{"formula": "low-density amorphous InGaZnO₄ (5.24 g/cm³)", "case": "O atom (bonded to 1 In, 1 Ga and 1 Zn at 1.81 to 2.09 Å), pristine, quenched model 7", "xc": "r2SCAN", "remark": "such values missed their lab check; a learned potential made the glass", "¹⁷O C_Q [MHz]": 5.14, "η (EFG)": 0.27}